First-principles data

PET-OMAD-S (machine-learned potential) predicts that orthorhombic BiGeSe2Y4 in Imma, no. 74 (ordering with Imma symmetry, 62% of pairs unlike) has a formation energy per atom of -1.4 eV per atom.
DFT-LDA predicts that tetragonal AuPtTi in I4mm, no. 107 (remark: doubtful: it includes the strain energy of another functional's geometry) has a formation energy per atom of -0.7 eV per atom.
DFT (PBEsol) predicts that monoclinic Co2IrPd in P21/m, no. 11 has a formation energy per atom of 0.1 eV per atom.
hybrid DFT (HSE06) predicts that TaRh2Co in Ama2 has a formation energy per atom of -0.4 eV per atom.
DFT (r2SCAN) gives orthorhombic AsBGaP in Pmm2, no. 25 a formation energy per atom of -0.2 eV per atom.
TPSS predicts that cubic F6KRb2Ru in Fm-3m, no. 225 (remark: doubtful: it includes the strain energy of another functional's geometry) has a formation energy per atom of -2.3 eV per atom.
rVV10 predicts that As2Se3S in Cm has a formation energy per atom of -0.1 eV per atom.
r2SCAN+D3(BJ) gives monoclinic PtSSe in Pm, no. 6 (ordering with Pm symmetry, 46% of pairs unlike) a formation energy per atom of -0.5 eV per atom.
DFT (PBEsol) predicts that rhombohedral C2NbV2 in R-3m, no. 166 has a formation energy per atom of -0.6 eV per atom.
DFT-LDA predicts that trigonal As4Ga5InP2 in P3m1, no. 156 (remark: doubtful: it includes the strain energy of another functional's geometry) has a formation energy per atom of -0.3 eV per atom.
RPA@r2SCAN gives rhombohedral copper aluminium disulphide (CuAlS2) in R3m, no. 160 a formation energy per atom of -1.0 eV per atom.
TM predicts that monoclinic B4N2PSb in Cm, no. 8 (remark: doubtful: it includes the strain energy of another functional's geometry) has a formation energy per atom of 0.0 eV per atom.
DFT (PBEsol) predicts that tetragonal CoPdSi in P4/nmm, no. 129 has a formation energy per atom of -0.6 eV per atom.
DFT (r2SCAN) gives YAgO2 in P63/mmc a formation energy per atom of -2.5 eV per atom.
PET-OMat-S (machine-learned potential) predicts that La2YAg in I4/mmm has a formation energy per atom of -0.1 eV per atom.
hybrid DFT (HSE06) predicts that hexagonal Ir3LaNi2 in P6/mmm, no. 191 (remark: doubtful: it includes the strain energy of another functional's geometry) has a formation energy per atom of -0.4 eV per atom.
DFT-LDA gives tetragonal Ga2Ti5Zn in I4/mmm, no. 139 (remark: doubtful: it includes the strain energy of another functional's geometry) a formation energy per atom of -0.3 eV per atom.
DFT (PBEsol) gives orthorhombic GeHf2Si2V in Cmmm, no. 65 a formation energy per atom of -0.4 eV per atom.
DFT-LDA predicts that monoclinic barium ruthenium trioxide (BaRuO3) in P21/m, no. 11 has a formation energy per atom of -2.1 eV per atom.
PET-OMat-S (machine-learned potential) predicts that tetragonal AuGeLiZn2 in I4mm, no. 107 has a formation energy per atom of -0.2 eV per atom.
DFT (r2SCAN) predicts that rhombohedral CdHg4S3Se2 in R3m, no. 160 has a formation energy per atom of -0.2 eV per atom.
PET-OMAD-S (machine-learned potential) predicts that Bi2ScS4Cl in C2/m has a formation energy per atom of -1.0 eV per atom.
As measured, SiS2 (Ibam) has a formation enthalpy of -250.6 kJ/mol (298 K). PET-OMat-S+D3(BJ) (machine-learned potential) gives monoclinic silicon(IV) sulfide (SiS2) in C2/m, no. 12 a formation energy per atom of -0.6 eV per atom.
PET-OMat-S (machine-learned potential) gives cubic Ge3Ru8SnTi4 in Pm-3m, no. 221 a formation energy per atom of -0.6 eV per atom.